Simulation summary

BaB<sub>2</sub>GeO<sub>6</sub> in R-3, no. 148 by DFT (r2SCAN) -> atomic volume 12 Å^3/atom